DFT results

Crystal & System & Theory & Remark & Log10 of the forward rate per site in s⁻¹, ignoring the reverse reaction (250 °C) \\
\hline
bare W(110) & reaction AlMe3 → AlMe2* + Me* (AlMe3 = trimethylaluminium) at a full inhibitor layer of aniline (bound by aniline → C6H6N* + ½ H2; 2.0 per nm²), 1.48 nm² cell, gas at 10 Pa & transition-state theory on optB88-vdW//r2SCAN+rVV10 & not checked against measurements; with estimated vibrations & 4.4 \\